Simulation summary

formula & symmetry & system & method & remark & result \\
\hline
ZrVP & Pnma & r2SCAN structure, axes b < a < c & PBEsol + Boltzmann transport with a constant relaxation time & the same calculation in r2SCAN missed its lab check on Hall coefficients for a constant mean free path; the mean Hall coefficient's sign depends on the scattering that is assumed & ordinary weak-field Hall coefficient at 295 K (negative if electron-like) (field along a) 1.33 ×10⁻¹⁰ m³/C; ordinary weak-field Hall coefficient at 295 K (negative if electron-like) (field along b) -1.32 ×10⁻¹⁰ m³/C; ordinary weak-field Hall coefficient at 295 K (negative if electron-like) (field along c) -5.56 ×10⁻¹⁰ m³/C; ordinary weak-field Hall coefficient at 295 K (negative if electron-like) (averaged over directions) -1.85 ×10⁻¹⁰ m³/C \\
Pd2Si & P-62m & V_Pd–F complex, the lowest of the inequivalent Pd sites, F next to 1 Si, including the vacancy's formation, F taken from HF with release of H2, removed Pd referred to the pure element & r2SCAN meta-GGA & not checked against measurements & solution energy (without zero-point energy) 2.17 eV; solution energy (with zero-point energy) 2.11 eV \\
N(CH3)2* → CH3NCH2* + H* on Hf/N-terminated HfN(100) & - & - & rev-vdW-DF2 & not checked against measurements; the program warned about an electronic state & reaction energy (each species adsorbed separately) 0.17 eV \\
dissociation of adsorbed CH3C(O)O into adsorbed CH2C(O)O and H on Rh(211) & - & - & r2SCAN+rVV10//rev-vdW-DF2 & not checked against measurements; the slab's lower magnetic state isn't used & reaction energy (each species adsorbed separately) 0.16 eV \\